Simulation summary

| crystal | case | functional | B-N WBO (bond to leaving group) | IAO atomic charge at the B centre [e] | IAO charge on the leaving N [e] | Wiberg bond order (WBO) of the new boron–oxygen bond |
|---|---|---|---|---|---|---|
| first intermediate in the aqueous cleavage of the B-N bond of B(NH2)2-NHB(NH2)2 (a cluster model of boron nitride) by water (helped by H3PO4) | 3 further explicit waters, etchant at 1 mol/L, associative path; at this point: adduct | ωB97M-V/SMD//B3LYP-D4 | 0.84 | 0.77 | -0.82 | 0.79 |